First-principles data

With r2SCAN-D4//ωB97X-D3(BJ), we obtain for an intermediate in the gas-phase ligand-exchange reaction RuCl2(CO)3 + Al(CH3)3 → Ru(CH3)Cl(CO)3 + Al(CH3)2Cl (spin singlet, original and newly formed bonds coexisting) (remark: not checked against measurements) a ΔH_298 with respect to the isolated reactants of -153.9 kJ mol⁻¹.

Calculations on the reactant complex of the gas-phase abstraction Nb((CH3)3CN)(N(CH3)2)3 + CH3 → Nb(CH3C(CH2)(CH3)N)(N(CH3)2)3 + CH4 (calculated as a doublet) with ωB97M-V//ωB97X-D3(BJ) (remark: not checked against measurements) yield a ΔH_298 with respect to the isolated reactants of -4.0 kJ mol⁻¹.

Calculations on the product complex of the gas-phase ligand exchange Hf(CH3)2F2 + Al(CH3)3 → Hf(CH3)3F + Al(CH3)2F (singlet) with PW6B95-D3(BJ)//ωB97X-D3(BJ) (remark: not checked against measurements) yield a ΔH_298 with respect to the isolated reactants of -79.4 kJ mol⁻¹.

With PBE0-D3(BJ)//ωB97X-D3(BJ), we obtain for the reactant complex of the gas-phase reaction MoCp2 + Si(OH)2(OSiH3)2 → MoH(OSi(OH)(OSiH3)2)Cp2 (triplet; second reactant: a molecular model of a geminal silanol; surface modeled: silica) (remark: not checked against measurements) a ΔH_298 with respect to the isolated reactants of -44.3 kJ mol⁻¹.

With r2SCAN-D4//ωB97X-D3(BJ), we obtain for the reactant complex of the gas-phase abstraction WH2Cp2 + Br → WHCp2 + HBr (calculated as a doublet) (remark: not checked against measurements; strong spin-orbit coupling is left out) a ΔH_298 with respect to the isolated reactants of -132.7 kJ mol⁻¹.

With r2SCAN-D4//ωB97X-D3(BJ), we obtain for the reactant complex of the gas-phase protolysis VOCl3 + N2H4 → VO(NH2NH)Cl2 + HCl (singlet) (remark: not checked against measurements) a ΔH_298 with respect to the isolated reactants of -77.1 kJ mol⁻¹.

With ωB97M-V//ωB97X-D3(BJ), we obtain for the pre-reaction complex of the gas-phase ligand exchange SiH3N(CH3)2 + BBr3 → SiH2BrN(CH3)2 + BHBr2 (total electron spin 0) (remark: not checked against measurements) a ΔH_298 with respect to the isolated reactants of -116.9 kJ mol⁻¹.

Calculations on an intermediate of the gas-phase ligand exchange PtH2(MeCp)(CH3) + AlH3 → PtH3(MeCp) + AlH2(CH3) (spin singlet, original and newly formed bonds coexisting) with PBE0-D3(BJ)//ωB97X-D3(BJ) (remark: not checked against measurements) yield a ΔH_298 with respect to the isolated reactants of -41.7 kJ mol⁻¹.

Calculations on the complex between the products HfCl4 and HF of the gas-phase HfCl3F + HCl protolysis (total electron spin 0) with PW6B95-D3(BJ)//ωB97X-D3(BJ) (remark: not checked against measurements) yield a ΔH_298 with respect to the isolated reactants of -4.3 kJ mol⁻¹.

With ωB97M-V//ωB97X-D3(BJ), we obtain for the entrance-channel complex of the gas-phase RuOF4 + CH3OH → RuO(CH3O)F3 + HF protolysis (total electron spin 0) (remark: not checked against measurements) a ΔH_298 with respect to the isolated reactants of -62.8 kJ mol⁻¹.

With ωB97M-V//ωB97X-D3(BJ), we obtain for the reactant complex of the gas-phase protolysis W(NH2)3Cl3 + NH3 → W(NH2)4Cl2 + HCl (singlet) (remark: not checked against measurements) a ΔH_298 with respect to the isolated reactants of -36.0 kJ mol⁻¹.

With PW6B95-D3(BJ)//ωB97X-D3(BJ), we obtain for the reactant complex of the gas-phase protolysis Mo((CH3)3CN)2(N(CH3)2)2 + H2O2 → Mo((CH3)3CN)2(N(CH3)2)(OOH) + HN(CH3)2 (total electron spin 0) (remark: not checked against measurements) a ΔH_298 with respect to the isolated reactants of -29.0 kJ mol⁻¹.

With PW6B95-D3(BJ)//ωB97X-D3(BJ), we obtain for the reactant complex of the gas-phase ligand exchange Ru(C2H5)Cp(CO)2 + Al(CH3)3 → Ru(C2H5)(CH3)(CO)2 + Al(CH3)2Cp (total electron spin 0) (remark: not checked against measurements) a ΔH_298 with respect to the isolated reactants of -36.7 kJ mol⁻¹.

Calculations on the product complex of the gas-phase ligand exchange Cu(acac)2 + Al(CH3)3 → Cu(acac)(CH3) + Al(acac)(CH3)2 (doublet; acac: acetylacetonate) with PW6B95-D3(BJ)//ωB97X-D3(BJ) (remark: not checked against measurements) yield a ΔH_298 with respect to the isolated reactants of -146.0 kJ mol⁻¹.

Calculations on the reactant complex of the gas-phase protolysis Sn(N(CH3)2)4 + N2H4 → Sn(N(CH3)2)3(NH2NH) + HN(CH3)2 (total electron spin 0) with PW6B95-D3(BJ)//ωB97X-D3(BJ) (remark: not checked against measurements) yield a ΔH_298 with respect to the isolated reactants of -27.0 kJ mol⁻¹.

Calculations on an intermediate of the gas-phase ligand exchange Ir(CH2CHCHCH2)Cp + AlCl3 → Ir(CH2CHCHCH2)Cl + AlCpCl2 (spin singlet, original and newly formed bonds coexisting) with r2SCAN-D4//ωB97X-D3(BJ) (remark: not checked against measurements) yield a ΔH_298 with respect to the isolated reactants of -11.6 kJ mol⁻¹.

With PBE0-D3(BJ)//ωB97X-D3(BJ), we obtain for an intermediate of the gas-phase ligand exchange MoCp2Cl2 + Al(CH3)3 → Mo(CH3)Cp2Cl + Al(CH3)2Cl (singlet, whose only reacting bonds are the old Al-C and the new Al-Cl, off the path) (remark: not checked against measurements; spin-contaminated) a ΔH_298 with respect to the isolated reactants of 4.5 kJ mol⁻¹.

With r2SCAN-D4//ωB97X-D3(BJ), we obtain for the entrance-channel complex of the gas-phase WOCl4 + PH3 → WO(PH2)Cl3 + HCl protolysis (total electron spin 0) (remark: not checked against measurements) a ΔH_298 with respect to the isolated reactants of -38.3 kJ mol⁻¹.

With ωB97M-V//ωB97X-D3(BJ), we obtain for the encounter complex of the gas-phase protolysis ZnCl2 + CH3CH(CH3)OH → Zn(CH3CH(CH3)O)Cl + HCl (total electron spin 0) (remark: not checked against measurements) a ΔH_298 with respect to the isolated reactants of -78.9 kJ mol⁻¹.

Calculations on the reactant complex of the gas-phase oxidative addition MoHCp(CO)2 + HCl → MoH2CpCl(CO)2 (total electron spin 0) with ωB97M-V//ωB97X-D3(BJ) (remark: not checked against measurements) yield a ΔH_298 with respect to the isolated reactants of -57.4 kJ mol⁻¹.

Calculations on the reactant complex of the gas-phase ligand exchange Ir(EtCp)(CO)2 + AlCl3 → IrCl(CO)2 + Al(EtCp)Cl2 (total electron spin 0) with PBE0-D3(BJ)//ωB97X-D3(BJ) (remark: not checked against measurements) yield a ΔH_298 with respect to the isolated reactants of -135.4 kJ mol⁻¹.

Calculations on the product complex of V(N(CH3)2)4 + SiH4 → V(N(CH3)2)3(SiH3) + HN(CH3)2 (gas-phase silylation) (calculated as a doublet) with PW6B95-D3(BJ)//ωB97X-D3(BJ) (remark: not checked against measurements) yield a ΔH_298 with respect to the isolated reactants of 49.3 kJ mol⁻¹.

Calculations on the product complex of the gas-phase abstraction Sb(N(CH3)2)3 + O → Sb(CH3NCH2)(N(CH3)2)2 + OH (multiplicity = 3) with ωB97M-V//ωB97X-D3(BJ) (remark: not checked against measurements) yield a ΔH_298 with respect to the isolated reactants of -215.4 kJ mol⁻¹.

Calculations on the reactant complex of the gas-phase oxidative addition Rh(C2H4)(acac) + CH4 → RhH(C2H4)(acac)(CH3) (singlet; acac: acetylacetonate) with PW6B95-D3(BJ)//ωB97X-D3(BJ) (remark: not checked against measurements) yield a ΔH_298 with respect to the isolated reactants of -46.7 kJ mol⁻¹.

With r2SCAN-D4//ωB97X-D3(BJ), we obtain for the product complex of the gas-phase ligand exchange Cu(dmap)2 + Al(CH3)3 → Cu(dmap)(CH3) + Al(dmap)(CH3)2 (doublet; dmap: 1-dimethylamino-2-propoxide) (remark: not checked against measurements) a ΔH_298 with respect to the isolated reactants of -224.9 kJ mol⁻¹.

With ωB97M-V//ωB97X-D3(BJ), we obtain for an intermediate of the gas-phase ligand exchange NbI5 + BCl3 → NbClI4 + BCl2I (singlet, with both the old and the new bonds) (remark: not checked against measurements) a ΔH_298 with respect to the isolated reactants of 8.5 kJ mol⁻¹.

With PBE0-D3(BJ)//ωB97X-D3(BJ), we obtain for the reactant complex of the gas-phase abstraction Ru(C2H5)Cp(CO)2 + Br → Ru(CH3CH)Cp(CO)2 + HBr (doublet) (remark: not checked against measurements) a ΔH_298 with respect to the isolated reactants of -71.2 kJ mol⁻¹.

With r2SCAN-D4//ωB97X-D3(BJ), we obtain for the product complex of the gas-phase ligand exchange MoO2(acac)2 + SiH2Cl2 → MoO2(acac)Cl + SiH2ClOC(CH3)(CHC(CH3)(O)) (singlet; acac: acetylacetonate) (remark: not checked against measurements) a ΔH_298 with respect to the isolated reactants of -25.6 kJ mol⁻¹.

With ωB97M-V//ωB97X-D3(BJ), we obtain for an intermediate in the gas-phase ligand-exchange reaction MoO2I2 + TiCl4 → MoO2ClI + TiCl3I (spin singlet, original and newly formed bonds coexisting) (remark: not checked against measurements) a ΔH_298 with respect to the isolated reactants of 29.9 kJ mol⁻¹.

With PW6B95-D3(BJ)//ωB97X-D3(BJ), we obtain for the reactant complex for gas-phase oxidative addition of CH3OH to Mo(C6H6)(CO)2 to give MoH(C6H6)(CH3O)(CO)2 (total electron spin 0) (remark: not checked against measurements) a ΔH_298 with respect to the isolated reactants of -82.1 kJ mol⁻¹.

Calculations on the reactant complex of the gas-phase abstraction TaI5 + GeH3 → TaI4 + GeH3I (doublet) with PW6B95-D3(BJ)//ωB97X-D3(BJ) (remark: not checked against measurements; strong spin-orbit coupling is left out) yield a ΔH_298 with respect to the isolated reactants of -36.9 kJ mol⁻¹.

Calculations on the product complex of the gas-phase abstraction TiI4 + GeH3 → TiI3 + GeH3I (doublet) with PBE0-D3(BJ)//ωB97X-D3(BJ) (remark: not checked against measurements) yield a ΔH_298 with respect to the isolated reactants of -116.8 kJ mol⁻¹.